DFT results

Compound, System, Theory, Remark, Si 2p core-level binding-energy shift ΔEB from the average peak position inside the pristine silicon [eV]
SiO2 on Si(110), "Si atom (bonded to 3 Si at 2.35 to 2.37 Å; 0.0 Å from the defect's centre; 0.6 Å into the Si from the interface) at a Si dangling bond (backed by three Si, a centre of the Pb family) (charge -1; 0.6 Å into the Si from the interface) in a stack", HSE06 ΔSCF, atoms' shifts narrowly missed their lab check; one small model of the interface; the frozen core made Si's shifts 12% too large in test molecules, -1.55